DFT results

- As substituting for one Al atom in the outermost atomic layer of Al-terminated Al3Ti(110): rev-vdW-DF2 As height above the topmost atoms of the clean surface -0.09 Å, As off-centering distance 0.09 Å, r(As–nearest Al) 2.58 Å, r(As–nearest Ti) 2.74 Å, Bader effective charge of As -1.51 e, maximum relaxation distance of any host atom 0.09 Å
- bare TiN(100), reaction Si(nBu)(OH)3 → C4H11O3Si* + H* (by O-H scission, with the H going to the surface's N; Si(nBu)(OH)3 = butyltrihydroxysilane), 1.16 nm² cell: r2SCAN+rVV10 (remark: this method missed its lab check on barriers) activation barrier relative to the adsorbed state 0.63 eV, transition-state energy relative to the separated reactants -1.55 eV
- decomposition CH3NCCH2* → CH2CNCH2* + H* over Si-terminated IrSi(011), indexed with b < a < c: harmonic transition-state theory on RPBE//rev-vdW-DF2 log₁₀ of the forward rate constant k_f (s⁻¹) at 200 °C -3.7, log₁₀ of the forward rate constant k_f (s⁻¹) at 300 °C -0.9, log₁₀ of the forward rate constant k_f (s⁻¹) at 400 °C 1.2, log10 of the reverse rate coefficient in s⁻¹ per surface site at 300 °C, for unit coverages of the reacting species 5.7, log10 of the reactive uptake coefficient per gas-surface collision at T = 300 °C -6.4
- bare W(110) versus amorphous SiO2 with 4.1 OH per nm², initial uptake of HfCl4 after the inhibitor diethyl disulfide (100 Pa; a layer with a one-molecule gap in each cell wherever it stays), precursor at 10 Pa: transition-state theory on r2SCAN+rVV10 (no better than guessing on published processes) (remark: this method missed its lab check on sticking probabilities; first steps on ideal surfaces, not a film's selectivity; one patch of a glass that a learned potential made; the slab has a lower form; this approach missed its lab check on selectivity; uptake on W(110) is rough) lg of the substrate-to-substrate uptake rate ratio, W(110) divided by SiO2, T = 150 °C 0.0, lg of the substrate-to-substrate uptake rate ratio, W(110) divided by SiO2, T = 250 °C -0.1, lg of the substrate-to-substrate uptake rate ratio, W(110) divided by SiO2, T = 350 °C -0.5
- elementary step Si3H8(ads) + F(ads) → SiH3SiH2SiH2(ads) + HF(ads) on the Si-terminated (10-12) surface of TaSi2: RPBE//rev-vdW-DF2 (remark: a lower path, on which other bonds change too, may exist; only an estimate, as no saddle converged) reaction barrier referenced to the separately adsorbed reactants 2.05 eV
- 2H-tungsten diselenide (P6_3/mmc), C incorporated on the Se sublattice (C_Se): HSE06 zero-phonon transition energy for hole capture by the q = -1 defect 0.81 eV, relaxation energy for hole capture in charge state -1 0.06 eV, photoluminescence peak energy for radiative recombination of a valence-band hole with the defect in charge state -1 0.75 eV, FWHM at 300 K of the luminescence from hole capture by a centre of charge -1 0.13 eV
- amorphous oxide with a metal composition of In:Ga:Zn = 5:1:6, O atom (bonded to 1 In, 1 Ga and 1 Zn; 2.95 Å from the defect) at an O vacancy (charge 0; the missing O was bonded to 2 In and 2 Zn; nearest metals In at 1.4 Å, Zn at 2.2 Å, Zn at 2.6 Å, Zn at 2.6 Å and In at 2.7 Å): HSE06 on r2SCAN geometries (remark: such values missed their lab check; a learned potential made the glass) ¹⁷O quadrupole coupling C_Q (eQV_zz/h) 5.15 MHz
- perovskite SrTiO3, (001) film at +1% biaxial strain, space group Ima2: r2SCAN+rVV10 (remark: not checked against measurements) effective coordination number (ECN) of titanium 5.8, maximum displacement d_max of Ti from its ideal site 0.12 Å, maximum displacement d_max of O from its ideal site 0.15 Å
- conversion of cyclic SiSiSi to open-chain SiSiSi (both adsorbed) on Mo(321): optB88-vdW//rev-vdW-DF2 (remark: the same calculation in rev-vdW-DF2 missed its lab check; an adsorbate's atoms are at most weakly bonded to each other; the saddle has no imaginary mode on a rigid slab) activation barrier relative to the adsorbed reactant 0.07 eV
- gas-phase dissociative ionization e⁻ + GeMe2Et → GeMe2 + C2H5⁺ + 2 e⁻: r2SCAN-D4//ωB97X-D3(BJ) (remark: not checked against measurements; a structure keeps a stray imaginary mode) thermochemical onset at 0 K 10.16 eV
- Pca2_1 HfO2 (101) slab in vacuum (6 cation layers), polar axis c, with 1 × (F⁻ added on the positive face and O replaced by F on the negative face) per 36 Å² cell: LDA on r2SCAN+rVV10 geometries (remark: not checked against measurements) surface energy (mean of both faces, relative to the crystal and free HF and H2O at 0 K) 1.25 J/m², E − E_ref (ref.: bulk monoclinic P21/c with isolated HF and H2O at 0 K) 523.2 meV per cation, energy of the uncleaved crystal above the bulk monoclinic phase (space group P21/c) 48.6 meV per cation, reaction energy ΔE_r of the bare film with HF, releasing H2O, per pair of charges placed on the faces (negative if exothermic) -4.272 eV, vacuum level step across the film (positive-polarization side minus negative-polarization side) -0.40 eV
- interstitial B at the (113) twin boundary in C54 TiSi2, 1.4 solute atoms per nm², with a the shortest axis and c the longest: RPBE (remark: not checked against measurements) segregation energy from the same sort of site in bulk TiSi2 (negative if bound) at the most stable site -0.72 eV